According to r2SCAN+rVV10, Pbcn MgNb2O6(100) on Cmcm Ta3N5(001), fit 2 has a work of separation per unit area of 1.86 J/m², a d$_{min}$ (film–substrate) of 2.03 Å and an interface dipole of -1.19 eV.

At the r2SCAN+rVV10 level, cubic LiBr(110) on monoclinic Cu$_{2}$GeSe$_{3}$(010) shows a work of separation per unit area of 0.552 J/m², a d$_{min}$ (film–substrate) of 2.62 Å and an interface dipole of -0.503 eV.

At the r2SCAN+rVV10 level, D88 Ti$_{5}$Si$_{3}$(10$\bar{1}$0) on ferroelectric orthorhombic HfO$_{2}$(110) (remark: this method failed a lab check: work of separation) shows a work of separation per unit area of 2.95 J/m².

According to r2SCAN+rVV10, P-3m1 MgCl2(0001) on R-3c TeO3(0001) has a work of separation per unit area of 0.192 J/m², a d$_{min}$ (film–substrate) of 2.93 Å and an interface dipole of -0.250 eV.

At the r2SCAN+rVV10 level, hexagonal ZnO(0001)A on hexagonal WSe$_{2}$(0001) shows a work of separation per unit area of 0.545 J/m², a d$_{min}$ (film–substrate) of 2.76 Å and an interface dipole of 0.547 eV.

At the r2SCAN+rVV10 level, bcc Na(110) on hexagonal AlN(10$\bar{1}$0), coincidence cell 2 (remark: this method failed a lab check: work of separation) shows a work of separation per unit area of 0.995 J/m².

At the r2SCAN+rVV10 level, P42/mnm GeO2(100) on I-42d CuPN2(101) shows a work of separation per unit area of 1.20 J/m², a d$_{min}$ (film–substrate) of 1.86 Å and an interface dipole of 1.40 eV.

According to r2SCAN+rVV10, tetragonal BaSrTi$_{2}$O$_{6}$(110) [perovskite (100)] on tetragonal BaTiO$_{3}$(100) has a work of separation per unit area of 2.79 J/m², a d$_{min}$ (film–substrate) of 1.95 Å and an interface dipole of -3.29 eV.